## ordered In0.75Ga0.25P [P-43m]
phonons at Γ and the response to a field (r2SCAN) results
total (electronic + ionic) dielectric constant passed to AMSET: 12.5
effective energy of the polar optical phonons: 43 meV

## SrPdTeO6 [P-31c], temperature: 600, bands: hse06, carriers: electrons, doping: 19
phonons at Γ and the response to a field (r2SCAN+rVV10) results
total (electronic + ionic) dielectric constant passed to AMSET: 9.4
effective energy of the polar optical phonons: 43 meV